First-principles data

Calculations on Hf$_{2}$CSe (#166) with PBEsol yield a single-crystal elastic constant C13 of 101.3 GPa, a single-crystal elastic constant C33 of 301.1 GPa, a single-crystal elastic constant C44 of 105.0 GPa, a Drude ħω_p (rms average over x, y and z) of 2.741 eV, a ħω_p,ab of 3.257 eV and a basal-plane ρλ of 22.18 10⁻¹⁶ Ω m².